{"formula": "reaction of OH⁻ with SiF3-CH2OH in water that breaks the Si-C bond (cluster model of an as-made or post-plasma low-k film)", "case": "3 further explicit waters, etchant at 1 mol/L, associative path", "xc": "ωB97M-V/C-PCM//B3LYP-D4", "remark": "this method missed its lab check", "overall free-energy barrier ΔG‡ (25 °C, largest climb from the reactants or any earlier minimum) [kJ mol⁻¹]": 137.1, "decadic logarithm of the Eyring–Polanyi rate per bond in s⁻¹ at 25 °C with etchant at 1 mol dm⁻³": -11.2}
{"formula": "Si-N bond scission by aqueous H3PO4 in SiF3-NHSiH3 (a model cluster for Si3N4)", "case": "2 further explicit waters, etchant at 1 mol/L, an alternative to the lowest path found, associative path", "xc": "r2SCAN-D4/SMD//B3LYP-D4", "remark": "this method missed its lab check; ωB97M-V's Si-N barriers are far below those from measured etch rates", "overall free-energy barrier ΔG‡ (25 °C, largest climb from the reactants or any earlier minimum) [kJ mol⁻¹]": 42.5}
{"formula": "cleavage of the SiH-Si bond beneath the dimer of the H-capped Si9 cage model of Si(100) by HF2⁻ in water", "case": "3 further explicit waters, etchant at 1 mol/L, associative path", "xc": "ωB97M-V/SMD//B3LYP-D4", "remark": "this method missed its lab check", "overall free-energy barrier ΔG‡ (25 °C, largest climb from the reactants or any earlier minimum) [kJ mol⁻¹]": 103.2, "decadic logarithm of the Eyring–Polanyi rate per bond in s⁻¹ at 25 °C with etchant at 1 mol dm⁻³": -5.3, "log10 of the bimolecular Eyring rate constant per bond (L mol⁻¹ s⁻¹, 25 °C, dilute limit)": -5.3}
{"formula": "the aqueous cleavage of the Si-H bond of Si(OSiH3)(SiH3)2-H (a cluster model of silicon's native oxide) by OH⁻ with N(CH3)4⁺", "case": "3 further explicit waters, etchant at 1 mol/L, its parts already together, associative path", "xc": "r2SCAN-D4/SMD//B3LYP-D4", "remark": "this method missed its lab check; rough, as its top isn't a saddle", "overall free-energy barrier ΔG‡ (25 °C, largest climb from the reactants or any earlier minimum) [kJ mol⁻¹]": 31.4, "log10 of the pseudo-first-order Eyring rate constant per bond in s⁻¹ at 25 °C and 1 mol/L preassociated etchant": 7.3}
{"formula": "the aqueous oxidation of the Si-Ge bond of Si(GeH3)(OH)2-GeH3 (a cluster model of SiGe) by HO2⁻", "case": "no further explicit waters, etchant at 1 mol/L, multistep oxidation", "xc": "ωB97M-V/C-PCM//B3LYP-D4", "remark": "this method missed its lab check; with so few waters the barrier may be far off; ωB97M-V's barriers for Ge and SiGe are far above those from measured etch rates", "overall free-energy barrier ΔG‡ (25 °C, largest climb from the reactants or any earlier minimum) [kJ mol⁻¹]": 30.0, "decadic logarithm of the Eyring–Polanyi rate per bond in s⁻¹ at 25 °C with etchant at 1 mol dm⁻³": 7.5}
{"formula": "aqueous reaction Si(CH3)(OH)2-CH3 + H2O (Si–C cleavage, low-k organosilicate cluster model)", "case": "3 further explicit waters, in pure water, an alternative to the lowest path found, direct path with no adduct", "xc": "r2SCAN-D4/SMD//B3LYP-D4", "remark": "this method missed its lab check", "overall free-energy barrier ΔG‡ (25 °C, largest climb from the reactants or any earlier minimum) [kJ mol⁻¹]": 199.2}
{"formula": "Si–Si bond rupture in aqueous medium with OH⁻ as the etching species (silicon represented by the cluster SiH2(SiH3)–SiH3)", "case": "1 further explicit water, etchant at 1 mol/L, associative path", "xc": "PBE0-D3(BJ)/SMD//B3LYP-D4", "remark": "this method missed its lab check; the vibrations don't confirm a saddle; with so few waters the barrier may be far off", "overall free-energy barrier ΔG‡ (25 °C, largest climb from the reactants or any earlier minimum) [kJ mol⁻¹]": 37.2, "decadic logarithm of the Eyring–Polanyi rate per bond in s⁻¹ at 25 °C with etchant at 1 mol dm⁻³": 6.3}
{"formula": "OH⁻ attack on the Si-Si bond of SiF3-SiH2PH2 in water (cluster model of P-doped silicon)", "case": "3 further explicit waters, etchant at 1 mol/L, an alternative to the lowest path found, associative path", "xc": "PBE0-D3(BJ)/SMD//B3LYP-D4", "remark": "this method missed its lab check; rough, as a constrained structure stands in for a saddle", "overall free-energy barrier ΔG‡ (25 °C, largest climb from the reactants or any earlier minimum) [kJ mol⁻¹]": 67.3}
{"formula": "hydrolysis of the Si–O bond in the SiO2 cluster model Si(OH)3-OSi(OH)3 by H2O in aqueous solution", "case": "6 further explicit waters, in pure water, associative path", "xc": "r2SCAN-D4/SMD//B3LYP-D4", "remark": "this method missed its lab check", "overall free-energy barrier ΔG‡ (25 °C, largest climb from the reactants or any earlier minimum) [kJ mol⁻¹]": 73.9, "decadic logarithm of the Eyring–Polanyi rate per bond in s⁻¹ at 25 °C in neat water": -0.1}
{"formula": "OH⁻-induced splitting of the Si–Si linkage in Si(SiH3)2F-SiH3 (a molecular model of silicon) in water with N(CH3)4⁺ present", "case": "3 further explicit waters, etchant at 1 mol/L, its parts already together, associative path", "xc": "ωB97M-V/C-PCM//B3LYP-D4", "remark": "this method missed its lab check", "overall free-energy barrier ΔG‡ (25 °C, largest climb from the reactants or any earlier minimum) [kJ mol⁻¹]": 19.1, "log10 of the pseudo-first-order Eyring rate constant per bond in s⁻¹ at 25 °C and 1 mol/L preassociated etchant": 9.5}
{"formula": "aqueous-phase reaction of F⁻ with Si(SiH3)(OH)2-SiH3 (Si cluster model) that breaks the Si-Si bond", "case": "2 further explicit waters, etchant at 1 mol/L, associative path", "xc": "ωB97M-V/SMD//B3LYP-D4", "remark": "this method missed its lab check", "overall free-energy barrier ΔG‡ (25 °C, largest climb from the reactants or any earlier minimum) [kJ mol⁻¹]": 28.5, "decadic logarithm of the Eyring–Polanyi rate per bond in s⁻¹ at 25 °C with etchant at 1 mol dm⁻³": 7.8, "log10 of the bimolecular Eyring rate constant per bond (L mol⁻¹ s⁻¹, 25 °C, dilute limit)": 7.8}
{"formula": "cleavage of the In–N bond by aqueous F⁻ in the In(NH2)2(NH3)-NHIn(NH2)2(NH3) cluster model of InN", "case": "3 further explicit waters, etchant at 1 mol/L, a path on which the metal first binds the new group", "xc": "ωB97M-V/C-PCM//B3LYP-D4", "remark": "this method missed its lab check; the metal has fewer neighbors than in many solids, so may react far more easily than its film; the metal may hold too few waters; ωB97M-V's barriers on metals are below measured ones; forms with a further bridge, which can be much lower, were left out", "overall free-energy barrier ΔG‡ (25 °C, largest climb from the reactants or any earlier minimum) [kJ mol⁻¹]": 51.2, "decadic logarithm of the Eyring–Polanyi rate per bond in s⁻¹ at 25 °C with etchant at 1 mol dm⁻³": 3.8}
{"formula": "hydrolysis of the Si–Ge bond in the SiGe cluster model Si(GeH3)(SiH3)(OH)-GeH3 by H2O in aqueous solution", "case": "3 further explicit waters, in pure water, direct path with no adduct", "xc": "ωB97M-V/SMD//B3LYP-D4", "remark": "this method missed its lab check; ωB97M-V's barriers for Ge and SiGe are far above those from measured etch rates", "overall free-energy barrier ΔG‡ (25 °C, largest climb from the reactants or any earlier minimum) [kJ mol⁻¹]": 89.9, "decadic logarithm of the Eyring–Polanyi rate per bond in s⁻¹ at 25 °C in neat water": -3.0}
{"formula": "Si–Si bond oxidation in Si(SiH3)F2-SiH3 (Si cluster model) by aqueous HO2⁻", "case": "2 further explicit waters, etchant at 1 mol/L, multistep oxidation", "xc": "ωB97M-V/SMD//B3LYP-D4", "remark": "this method missed its lab check", "overall free-energy barrier ΔG‡ (25 °C, largest climb from the reactants or any earlier minimum) [kJ mol⁻¹]": 27.7, "decadic logarithm of the Eyring–Polanyi rate per bond in s⁻¹ at 25 °C with etchant at 1 mol dm⁻³": 7.9}
{"formula": "wet-etch step in which HF2⁻, with NH4⁺ present, breaks the Si-Si bond of SiF-Si at a corner of a ten-atom silicon cluster terminated by H (cluster model of the (111) Si face), in aqueous solution", "case": "3 further explicit waters, etchant at 1 mol/L, its parts already together, associative path", "xc": "r2SCAN-D4/SMD//B3LYP-D4", "remark": "this method missed its lab check", "overall free-energy barrier ΔG‡ (25 °C, largest climb from the reactants or any earlier minimum) [kJ mol⁻¹]": 88.0, "log10 of the pseudo-first-order Eyring rate constant per bond in s⁻¹ at 25 °C and 1 mol/L preassociated etchant": -2.6}
{"formula": "the aqueous cleavage of the Ge-Ge bond of Ge(GeH3)(OH)2-GeH3 (a cluster model of germanium) by OH⁻", "case": "4 further explicit waters, etchant at 1 mol/L, associative path", "xc": "r2SCAN-D4/SMD//B3LYP-D4", "remark": "this method missed its lab check; ωB97M-V's barriers for Ge and SiGe are far above those from measured etch rates", "overall free-energy barrier ΔG‡ (25 °C, largest climb from the reactants or any earlier minimum) [kJ mol⁻¹]": 57.0, "decadic logarithm of the Eyring–Polanyi rate per bond in s⁻¹ at 25 °C with etchant at 1 mol dm⁻³": 2.8}
{"formula": "aqueous W–O cleavage reaction between NH2OH (reacting at its O site) and WO2(OH)-OWO2OH (a molecular model of WO3)", "case": "3 further explicit waters, etchant at 1 mol/L, a path on which the metal first binds the new group", "xc": "ωB97M-V/C-PCM//B3LYP-D4", "remark": "this method missed its lab check; the metal has fewer neighbors than in many solids, so may react far more easily than its film; the metal may hold too few waters; ωB97M-V's barriers on metals are below measured ones; forms with a further bridge, which can be much lower, were left out", "overall free-energy barrier ΔG‡ (25 °C, largest climb from the reactants or any earlier minimum) [kJ mol⁻¹]": 45.4, "decadic logarithm of the Eyring–Polanyi rate per bond in s⁻¹ at 25 °C with etchant at 1 mol dm⁻³": 4.8}
{"formula": "Si–C scission (cluster: Si(OH)2F-CH3, model for: low-k OSG, etchant: aq. NH2O⁻)", "case": "3 further explicit waters, etchant at 1 mol/L, associative path", "xc": "ωB97M-V/C-PCM//B3LYP-D4", "remark": "this method missed its lab check; B3LYP-D4 and ωB97M-V disagree, so the saddle may be misplaced", "overall free-energy barrier ΔG‡ (25 °C, largest climb from the reactants or any earlier minimum) [kJ mol⁻¹]": 151.6, "decadic logarithm of the Eyring–Polanyi rate per bond in s⁻¹ at 25 °C with etchant at 1 mol dm⁻³": -13.8}
{"formula": "aqueous cleavage of the Si-Ge bond of Si(OH)2-Ge on an edge of a ten-atom cage cut from silicon and capped with H, as on a (100) face, with Si elsewhere (a cluster model of SiGe) by OH⁻", "case": "3 further explicit waters, etchant at 1 mol/L, associative path", "xc": "PBE0-D3(BJ)/SMD//B3LYP-D4", "remark": "this method missed its lab check; ωB97M-V's barriers for Ge and SiGe are far above those from measured etch rates", "overall free-energy barrier ΔG‡ (25 °C, largest climb from the reactants or any earlier minimum) [kJ mol⁻¹]": 66.6, "decadic logarithm of the Eyring–Polanyi rate per bond in s⁻¹ at 25 °C with etchant at 1 mol dm⁻³": 1.1}
{"formula": "the aqueous cleavage of the Si-Si bond of SiH(SiH3)2-SiH3 (a cluster model of silicon) by HF2⁻", "case": "1 further explicit water, etchant at 1 mol/L, associative path", "xc": "DLPNO-CCSD(T)/CBS//B3LYP-D4 plus ωB97M-V/SMD solvation", "remark": "this method missed its lab check; rough, as its top isn't a saddle; with so few waters the barrier may be far off", "overall free-energy barrier ΔG‡ (25 °C, largest climb from the reactants or any earlier minimum) [kJ mol⁻¹]": 125.9, "decadic logarithm of the Eyring–Polanyi rate per bond in s⁻¹ at 25 °C with etchant at 1 mol dm⁻³": -9.3}
{"formula": "the aqueous cleavage of the Si-Si bond of SiH2F-SiH3 (a cluster model of silicon) by water (helped by NH3)", "case": "3 further explicit waters, etchant at 1 mol/L, associative path", "xc": "PBE0-D3(BJ)/SMD//B3LYP-D4", "remark": "this method missed its lab check", "overall free-energy barrier ΔG‡ (25 °C, largest climb from the reactants or any earlier minimum) [kJ mol⁻¹]": 40.4, "decadic logarithm of the Eyring–Polanyi rate per bond in s⁻¹ at 25 °C with etchant at 1 mol dm⁻³": 5.7}
{"formula": "the aqueous oxidation of the Si-H bond of Si(OSiH3)2(SiH3)-H (a cluster model of silicon's native oxide) by H2SO5", "case": "3 further explicit waters, etchant at 1 mol/L, its parts already together, an alternative to the lowest path found, one-step oxidation", "xc": "ωB97M-V/C-PCM//B3LYP-D4", "remark": "this method missed its lab check", "overall free-energy barrier ΔG‡ (25 °C, largest climb from the reactants or any earlier minimum) [kJ mol⁻¹]": 147.0}
{"formula": "aqueous cleavage of the Si-N bond of Si(OPO(OH)2)(OH)2-NHSiH3 (a cluster model of nitride in phosphoric acid) by two HF", "case": "3 further explicit waters, etchant at 1 mol/L, its parts already together, associative path", "xc": "PBE0-D3(BJ)/SMD//B3LYP-D4", "remark": "this method missed its lab check; ωB97M-V's Si-N barriers are far below those from measured etch rates", "overall free-energy barrier ΔG‡ (25 °C, largest climb from the reactants or any earlier minimum) [kJ mol⁻¹]": 41.6, "log10 of the pseudo-first-order Eyring rate constant per bond in s⁻¹ at 25 °C and 1 mol/L preassociated etchant": 5.5}
{"formula": "aqueous-phase scission of the silicon–germanium bond in Si(OH)2F-GeH3 (a molecular model for SiGe) by HF", "case": "3 further explicit waters, etchant at 1 mol/L, associative path", "xc": "LC-ωPBE-D3(BJ)/SMD//B3LYP-D4", "remark": "this method missed its lab check; ωB97M-V's barriers for Ge and SiGe are far above those from measured etch rates", "overall free-energy barrier ΔG‡ (25 °C, largest climb from the reactants or any earlier minimum) [kJ mol⁻¹]": 80.4, "decadic logarithm of the Eyring–Polanyi rate per bond in s⁻¹ at 25 °C with etchant at 1 mol dm⁻³": -1.3}